Q: What does DFT (r2SCAN) give for monoclinic Mg5Hf9N14 [C2/m, #12]?
A: The difference in reflectivity between polarization directions at a wavelength of 555 nm is 3 points.

Task: estimate the DFT (r2SCAN) result for monoclinic Cu5S2Cl3 [Cm, #8].
Answer: difference in reflectivity between polarization directions at a wavelength of 555 nm 3 points

Q: What does DFT (r2SCAN) give for monoclinic Ga26O3N21 [Pm, #6] (wavelength: 555, thickness: 200)?
A: The difference in reflectivity between polarization directions at a wavelength of 555 nm is 4 points.

Q: What does DFT (r2SCAN) give for monoclinic Li3Ti4O8 [Cm, #8]?
A: The difference in reflectivity between polarization directions at a wavelength of 555 nm is 57 points.

Task: estimate the DFT (PBEsol) result for rhombohedral Li2Ca6Sc4O11 [R-3m, #166] (wavelength: 555, thickness: 200).
Answer: difference in reflectivity between polarization directions at a wavelength of 555 nm 13 points

Task: estimate the DFT (r2SCAN) result for hexagonal RbB4N4 [P-6m2, #187].
Answer: difference in reflectivity between polarization directions at a wavelength of 555 nm 45 points

Task: estimate the DFT (r2SCAN) result for Na2As [P-62m].
Answer: difference in reflectivity between polarization directions at a wavelength of 555 nm 67 points

Q: What does DFT (r2SCAN) give for monoclinic Mg13Ti5O12N6 [C2/m, #12]?
A: The difference in reflectivity between polarization directions at a wavelength of 555 nm is 52 points.

Q: What does DFT (r2SCAN) give for tetragonal CaNd3Te4 [I4/mmm, #139]?
A: The difference in reflectivity between polarization directions at a wavelength of 555 nm is 0 points.

Q: What does DFT (r2SCAN) give for Ti10O13N3 [Cm]?
A: The difference in reflectivity between polarization directions at a wavelength of 555 nm is 10 points.

Task: estimate the DFT (r2SCAN) result for hexagonal KMo3S3 [P6_3/m, #176].
Answer: difference in reflectivity between polarization directions at a wavelength of 555 nm 15 points

Q: What does DFT (r2SCAN) give for Cu2In6O5Br5 [Immm]?
A: The difference in reflectivity between polarization directions at a wavelength of 555 nm is 27 points.